First-principles data

crystal	case	method	remark	result
a shorted capacitor of tetragonal (P4mm) BaTiO3 (001) between SrO-ended SrRuO3(001) electrodes	17 cation planes thick, ending in TiO2, at -3% biaxial strain, cubic perovskite SrRuO3 strained to fit the film, abrupt single-domain model	TASK on r2SCAN+rVV10 geometries	the same calculation in HSE06 missed its lab check; sensitive to spin; carriers spilled into the film in r2SCAN+rVV10, so barriers and fields reflect a pinned band edge, not the interface	electron injection barrier at the electrode from which the polarization points away 1.67 eV; n-type SBH (polarization into the interface) 0.06 eV; hole SBH at the interface on the tail side of the polarization vector 1.02 eV; hole barrier height for polarization directed toward the interface 2.63 eV
amorphous oxide with a metal composition of In:Ga:Zn = 1:1:4	Zn atom (with a share of the trapped electrons; neighbours O at 1.98, 2.00 and 2.02 Å; nearest metal Zn at 2.52 Å; 1.86 Å from the defect) at an O vacancy (charge 0; the missing O was bonded to 4 Zn; nearest metals Zn at 1.5 Å, Zn at 1.8 Å, Zn at 1.9 Å, Zn at 3.2 Å and Zn at 3.3 Å)	LAK ΔSCF on r2SCAN geometries	not checked against measurements; a learned potential made the glass	zinc 2p core-level binding energy minus its mean value in the film without defects -0.16 eV